DFT results

## amorphous HfO₂ with 6.7 OH/nm², (cyclopentadienyl)tris(dimethylamido)hafnium adsorbed on a full inhibitor layer of 1-octanethiol (bound by OctSH + OH* → C8H17S* + H2O; 4.2 per nm²), less one molecule per cell,, 10 Pa gas pressure, 1.19 nm² cell
transition-state theory on r²SCAN+rVV10 results
remark: not checked against measurements; one patch of a glass that a learned potential made; with estimated vibrations
log10 of the fractional coverage of physisorbed or chemisorbed intact molecules in equilibrium with the gas at 250 °C, not counting reactions: -7.4

## Si₀.₅Ge₀.₅(100) with OH on the Si end and H on the Ge end of each dimer, placed on alternate sides of the row, tricarbonyl(trimethylenemethane)ruthenium adsorbed on a full inhibitor layer of (dimethylamino)trimethylsilane (bound by SiMe3(NMe2) + H* → SiC3H9* + C2H7N; 3.3 per nm²), 10 Pa gas pressure, 1.22 nm² cell
transition-state theory on rev-vdW-DF2//r²SCAN+rVV10 results
remark: not checked against measurements; one random arrangement of the alloy; with estimated vibrations
log10 of the fractional coverage of physisorbed or chemisorbed intact molecules in equilibrium with the gas at 250 °C, not counting reactions: -10.5

## bare W(110) slab, MoO2Cl2 adsorbed on a full inhibitor layer of butanethiol (bound by BuSH → C4H9S* + ½ H2; 6.1 per nm²), 10 Pa gas pressure, 1.48 nm² cell
transition-state theory on rev-vdW-DF2//r²SCAN+rVV10 results
remark: not checked against measurements; it binds more strongly between the inhibitors; rates may be too high at low temperature; the adsorbed precursor is ionized, so this holds only at about one per cell; with estimated vibrations
log10 of the fractional coverage of physisorbed or chemisorbed intact molecules in equilibrium with the gas at 400 °C, not counting reactions: -8.5

## clean TiN(100), GaCl3 adsorbed on a full inhibitor layer of aniline (bound by aniline → C6H6N* + ½ H2; 4.5 per nm²), 10 Pa gas pressure, 1.78 nm² cell
transition-state theory on r²SCAN+rVV10 results
remark: not checked against measurements; its electronic state is in doubt; with estimated vibrations
log10 of the fractional coverage of physisorbed or chemisorbed intact molecules in equilibrium with the gas at 250 °C, not counting reactions: -4.6

## amorphous Si3N4 with 4.3 NH2 and 4.3 NH per nm², tetrakis(dimethylamido)hafnium adsorbed on a full inhibitor layer of octylphosphonic acid (bound by OctPO3H2 + NH2* → PC8H18O3* + NH3; 4.3 per nm²), less one molecule per cell,, 1.16 nm² cell, gas at 10 Pa
transition-state theory on rev-vdW-DF2//r²SCAN+rVV10 results
remark: not checked against measurements; one patch of a glass that a learned potential made; the reference layer relaxed to a lower form; the slab has a lower form; with estimated vibrations
log10 of the fractional coverage of physisorbed or chemisorbed intact molecules in equilibrium with the gas at 250 °C, not counting reactions: -10.3

## amorphous Al₂O₃ with 7.2 OH/nm², WOCl4 adsorbed on a full inhibitor layer of (dimethylamino)trimethylsilane (bound by SiMe3(NMe2) + H* → SiC3H9* + C2H7N; 2.7 per nm²), 10 Pa gas pressure, 1.11 nm² cell
transition-state theory on rev-vdW-DF2//r²SCAN+rVV10 results
remark: not checked against measurements; one patch of a glass that a learned potential made; the slab has a lower form; with estimated vibrations
log10 of the fractional coverage of physisorbed or chemisorbed intact molecules in equilibrium with the gas at 400 °C, not counting reactions: -9.5

## hydroxylated m-ZrO₂(1̄11), bridging OH coverage 4.5 nm⁻², MoCl5 adsorbed on a full inhibitor layer of ethanol (bound by EtOH + OH* → C2H5O* + H2O; 4.5 per nm²), 10 Pa gas pressure, 1.33 nm² cell
transition-state theory on r²SCAN+rVV10 results
remark: not checked against measurements; with estimated vibrations
log10 of the fractional coverage of physisorbed or chemisorbed intact molecules in equilibrium with the gas at 400 °C, not counting reactions: -8.7

## (0001) surface of wurtzite CoO bearing 5.7 bridging OH groups per square nanometre, representing cobalt native oxide, tricarbonyl(trimethylenemethane)ruthenium adsorbed on a full inhibitor layer of butanethiol (bound by BuSH + OH* → C4H9S* + H2O; 5.7 per nm²), less one molecule per cell,, 10 Pa gas pressure, 1.40 nm² cell
transition-state theory on r²SCAN+rVV10 results
remark: not checked against measurements; with estimated vibrations
log10 of the fractional coverage of physisorbed or chemisorbed intact molecules in equilibrium with the gas at 250 °C, not counting reactions: -9.6

## bare Ir(111) slab, bis(ethylcyclopentadienyl)ruthenium adsorbed on a full inhibitor layer of aniline (bound by aniline → aniline*; 1.3 per nm²), less one molecule per cell,, 10 Pa gas pressure, 1.59 nm² cell
transition-state theory on rev-vdW-DF2//r²SCAN+rVV10 results
remark: not checked against measurements; with estimated vibrations
log10 of the fractional coverage of physisorbed or chemisorbed intact molecules in equilibrium with the gas at 250 °C, not counting reactions: -4.8

## Cu2O(100) with 5.6 bridging OH per nm² (a model of copper's native oxide), carrying the product of CoCp(CO)2 → C7H4CoO2* + H* (by C-H scission), H2 adsorbed, 10 Pa gas pressure, 1.43 nm² cell
transition-state theory on optB88-vdW//r²SCAN+rVV10 results
remark: not checked against measurements; the precursor's own reaction is doubtful
log10 of the fractional coverage of physisorbed or chemisorbed intact molecules in equilibrium with the gas at 250 °C, not counting reactions: -7.7

## hydroxylated rutile SnO₂ (110) slab with 4.7 terminal OH/nm² and 4.7 bridging OH/nm², (cyclopentadienyl)tris(dimethylamido)hafnium adsorbed, 10 Pa gas pressure, 1.29 nm² cell
transition-state theory on optB88-vdW//r²SCAN+rVV10 results
remark: not checked against measurements; an electron probably moves on adsorption; sensitive to the slab's thickness
log10 of the fractional coverage of physisorbed or chemisorbed intact molecules in equilibrium with the gas at 250 °C, not counting reactions: -4.8

## Mo(110) with a (2×1) array of threefold-coordinated O adatoms at a coverage of 0.5 ML, HfCl4 adsorbed on a full inhibitor layer of (dimethylamino)trimethylsilane (bound by SiMe3(NMe2) → SiC3H9* + C2H6N*; 1.1 per nm²), less one molecule per cell,, 10 Pa gas pressure, 1.82 nm² cell
transition-state theory on rev-vdW-DF2//r²SCAN+rVV10 results
remark: not checked against measurements; with estimated vibrations
log10 of the fractional coverage of physisorbed or chemisorbed intact molecules in equilibrium with the gas at 250 °C, not counting reactions: 0.0

## bare Cu(111), bis(hexafluoroacetylacetonato)copper adsorbed on a full inhibitor layer of aniline (bound by aniline → C6H6N* + ½ H2; 5.4 per nm²), 1.48 nm² cell, gas at 10 Pa
transition-state theory on rev-vdW-DF2//r²SCAN+rVV10 results
remark: not checked against measurements; crowded by its periodic images; with estimated vibrations
log10 of the fractional coverage of physisorbed or chemisorbed intact molecules in equilibrium with the gas at 250 °C, not counting reactions: -6.3

## amorphous SiO2 with 4.1 OH per nm², tetrakis(dimethylamido)hafnium adsorbed on a full inhibitor layer of (dimethylamino)dimethyl(octyl)silane (bound by SiMe2(nOct)(NMe2) + H* → SiC10H23* + C2H7N; 2.8 per nm²), 1.45 nm² cell, gas at 10 Pa
transition-state theory on rev-vdW-DF2//r²SCAN+rVV10 results
remark: not checked against measurements; one patch of a glass that a learned potential made; the slab has a lower form; with estimated vibrations
log10 of the fractional coverage of physisorbed or chemisorbed intact molecules in equilibrium with the gas at 250 °C, not counting reactions: -7.6

## non-crystalline RuO₂ skin on Ru(0001) carrying 3.8 OH groups per nm² (native oxide of ruthenium, modelled), tricarbonyl(trimethylenemethane)ruthenium adsorbed on a full inhibitor layer of acetylacetone (enol) (bound by Hacac + OH* → C5H7O2* + H2O; 2.5 per nm²), less one molecule per cell,, 10 Pa gas pressure, 1.57 nm² cell
transition-state theory on optB88-vdW//r²SCAN+rVV10 results
remark: not checked against measurements; its electronic state is in doubt; one patch of a glass that a learned potential made; with estimated vibrations
log10 of the fractional coverage of physisorbed or chemisorbed intact molecules in equilibrium with the gas at 250 °C, not counting reactions: -4.3

## clean c-TaN(100), distorted, HfCl4 adsorbed on a full inhibitor layer of (dimethylamino)trimethylsilane (bound by SiMe3(NMe2) → SiC5H14N* + ½ H2; 1.9 per nm²), 10 Pa gas pressure, 1.54 nm² cell
transition-state theory on rev-vdW-DF2//r²SCAN+rVV10 results
remark: not checked against measurements; its electronic state is in doubt; the ideal slab's distortion is peculiar to this cell; with estimated vibrations
log10 of the fractional coverage of physisorbed or chemisorbed intact molecules in equilibrium with the gas at 250 °C, not counting reactions: 0.0